orthorhombic Cu2Sc2O5 (Pna21); r2SCAN; bulk modulus 156 GPa
monoclinic EuZn7V16O48 (C2/m), (001) surface; r2SCAN (remark: perhaps lowered by a distortion); surface energy γ 1.14 J m⁻²
trigonal CsMg6Ti11Cd3ZnB30 (P31m); r2SCAN; weighted surface energy of the Wulff shape 0.62 J m⁻²; largest {hkl} Wulff area fraction 81 %; flatness of the Wulff polyhedron 8.26; elongation of the Wulff shape 1; sphericity of the equilibrium crystal shape 0.49
triclinic Lu2Co(SeO4)2(TeO3)2 (P-1); r2SCAN+U; volume per atom 14.8 Å³ per atom
trigonal Mg3Be6Ga8Al2N16 (P-3m1); r2SCAN; G 114 GPa; Young's modulus of elasticity 282 GPa
rhombohedral MnRh2GaAl3 (R3m); r2SCAN; volume per atom 14.8 Å³ per atom
monoclinic Ca3MoO6 (P21/c); r2SCAN; enthalpy of formation -2.93 eV per atom
triclinic Ca7Mn8SbTe8O48 (P1); r2SCAN+U (remark: the magnetic order is undecided); maximum on-site magnetic moment 3.32 Bohr magnetons; saturation magnetic polarisation Js 0.01 T; energy by which FM order is favored over the best competing order -1 meV per magnetic atom